Computed values

crystal	space group	case	functional	remark	result
Mo2SSe2Te	-	P substituting for Se (site 2 of 2) in a sheet, 1 in 12	HISS	doubtful	VBM depth below vacuum 5.47 eV
orthorhombic Zr5TiZn6	#65	-	HSE12	-	calculated band gap 0.00 eV
Au2Cu	I4/mmm	-	GGA-PBEsol	-	electronic density of states near the Fermi level (within about 0.4 eV) 0.284 states/eV per atom
LiNbO3-type ZnGeO3	#161	rhodium dopant on a zinc site (RhZn), on 1 of 8 sublattice sites	r2SCAN+D3(BJ)	-	substitution energy 3.95 eV
monoclinic Ca3Sb2S4Te2	#12	neutral tellurium antisite on the calcium site (TeCa) (site 2 of 2), 33-atom simulation cell	r2SCAN+D3(BJ)	-	calculated largest gap near EF 0.974 eV; calculated electronic gap between occupied and empty levels 0.974 eV
monoclinic Pt2ZnSi2	#12	-	HSE	-	calculated band gap 0.00 eV
hexagonal Nb4NiInC2	#187	cobalt dopant on a nickel site (CoNi), on 1 of 4 sublattice sites	HSE	-	electronic density of states near the Fermi level (within about 0.4 eV) 0.359 states/eV per atom
orthorhombic Ta3NbIr5	#44	-	MACE-MPA-0 (machine-learned potential)	-	arithmetic mean of the Voigt and Reuss shear moduli 103.0 GPa; Young's modulus E in the Hill approximation 273.4 GPa; highest Γ-point phonon frequency of the simulation cell 172.7 cm⁻¹; formation energy referenced to the I4/mmm phases of Ta4Ir5 and Nb4Ir5 -8.514 meV/atom; Poisson's ratio νH in the Hill approximation 0.328; polycrystalline longitudinal sound velocity 4.642 km s⁻¹
Hf2ZrN2	R3m	(11-20) surface, 9.6 Å film	HSE	-	calculated band gap 0.00 eV
rhombohedral Sc2C3N6	#155	-	r2SCAN+rVV10	-	mh* (harmonic average over directions) 0.915 m₀
Ti2Cu3Al	P63/mmc	(10-10) surface, 8.5 Å film	GGA-PBEsol	-	specific surface energy 2.02 J/m2
trigonal Ni4Co8Pd3Pt	#156	-	GGA-PBEsol	-	average volume per atom 11.7 Å³ per atom